Simulation summary

Within HSE, SrZrBr6 [C2/m] is found to have a calculated Eg (direct) of 3.79 eV, a calculated band gap including spin-orbit coupling of 3.52 eV and a calculated SOC-corrected minimum direct gap of 3.72 eV.

BaAg2GeTeSe3 [P1] was studied in HSE, where its calculated Eg (direct) equals 0.63 eV, its calculated band gap including spin-orbit coupling equals 0.64 eV and its calculated SOC-corrected minimum direct gap equals 0.64 eV.

Within HSE, Tl6MoO12 [R-3] is found to have a calculated Eg (direct) of 1.45 eV, a calculated band gap including spin-orbit coupling of 1.45 eV and a calculated SOC-corrected minimum direct gap of 1.45 eV.

Within HSE, Mn2Ti3Sb(PO4)6 [R3] is found to have a calculated Eg (direct) of 1.93 eV and a calculated band gap including spin-orbit coupling of 1.91 eV.